Computed values

| Formula | Symmetry | System | Functional | Remark | Result |
|---|---|---|---|---|---|
| Al3Nb | I4/mmm | jump of one host Nb atom into a neighboring Nb vacancy, 3.83 Å jump with fractional vector -1, 0, 0, D022 structure | r2SCAN meta-GGA | not checked against measurements; another atom leaves its site on the way | energy barrier E$_b$ 7.53 eV |
| gaseous TeH | - | name: tellurium monohydride | ωB97M-V//ωB97X-D3(BJ) | - | contribution of tellurium 5p atomic orbitals to the molecular orbital holding the excess electron in the relaxed anion 99 %; rms radius of the added electron's orbital at the anion equilibrium geometry 1.7 angstrom |